DFT results

ωB97M-V//r2SCAN+rVV10 predicts that the reaction Si-H* + Mo(NtBu)2(NMe2)2 → Si-Mo(NtBu)2(NMe2)* + HNMe2 (ligand exchange on a hydrogen-ended surface) on 2×1-reconstructed Si(100) with each dimer atom terminated by one H (1.18 nm² cell) (remark: not checked against measurements) has a ΔE_ads before reaction (negative if bound) of -0.90 eV and a reaction energy after desorption of the gaseous product, relative to the separated reactants of -0.68 eV.

HSE06-D3(BJ)//r2SCAN+rVV10 with a ωB97M-V cluster correction gives the reaction O-H* + SiMe3(NHSiMe3) → O-SiMe2(NHSiMe3)* + CH4 (first ligand exchange) on α-cristobalite SiO2(101) with 4.9 single silanols per nm² (1.63 nm² cell) (remark: not checked against measurements) a pre-reaction adsorption energy (negative = energetically favorable) of -1.02 eV, a ΔE from infinitely separated reactants to infinitely separated products of -2.23 eV, an energy of reaction with all products still adsorbed, relative to the isolated reactants of -2.45 eV and a ΔE_des (gaseous product) of 0.22 eV.

HSE06-D3(BJ)//r2SCAN+rVV10 predicts that the etch step Cl2(g) → Cl (on a further Si) + Cl (on a further Si), with the surface's Ge-Si and Ge-Si parted (the first reaction of Cl2 near the Ge-Ge back bond of (*Ge)2(*SiH)GeH) on Si0.5Ge0.5(100)-(2×1), with one H on each dimer atom (1.22 nm² cell) (remark: not checked against measurements; one random arrangement of the alloy) has an adsorption energy of the reactant in the initial state, negative when bound of -0.30 eV.